rev-vdW-DF2 predicts that Tl4SrBaO4 (P2/m) (remark: doubtful: it relaxed to a cell whose proportions differ from the given one's by over 8%) has a Voigt–Reuss–Hill shear modulus of 17.36 GPa, a Young's modulus (Voigt–Reuss–Hill average) of 44.69 GPa, a largest normal-mode wavenumber at the simulation cell's Brillouin-zone center of 395.5 cm-1, a ΔH_mix relative to SrTl2O2 (R-3m) and BaTl2O2 (R-3m) of 5.789 meV atom⁻¹ and a ν_H of 0.287.

PET-OMat-S (machine-learned potential) predicts that Al10AsP7Sb2 (Pm) has a Voigt–Reuss–Hill shear modulus of 38.00 GPa, a Young's modulus (Voigt–Reuss–Hill average) of 98.58 GPa, a largest normal-mode wavenumber at the simulation cell's Brillouin-zone center of 347.4 cm-1, a ΔH_mix relative to Al5As4Sb (R-3m) and Al5P4Sb (R-3m) of 2.711 meV atom⁻¹, a ν_H of 0.297 and a longitudinal acoustic velocity (polycrystalline average) of 5.965 km/s.

SevenNet-l3i5 (machine-learned potential) gives Pd7Mo (I4/mmm) a Voigt–Reuss–Hill shear modulus of 52.98 GPa, a Young's modulus (Voigt–Reuss–Hill average) of 143.7 GPa, an elastic stiffness coefficient c11 of 212.3 GPa, an elastic stiffness coefficient c12 of 140.1 GPa, an elastic stiffness coefficient c13 of 147.4 GPa and an elastic stiffness coefficient c33 of 204.1 GPa.

LDA predicts that Cs3InBr4 (I4/mmm) has a Voigt–Reuss–Hill shear modulus of 9.05 GPa, a Young's modulus (Voigt–Reuss–Hill average) of 24.04 GPa, an elastic stiffness coefficient c11 of 54.80 GPa, an elastic stiffness coefficient c12 of 6.86 GPa, an elastic stiffness coefficient c13 of 7.65 GPa and an elastic stiffness coefficient c33 of 55.73 GPa.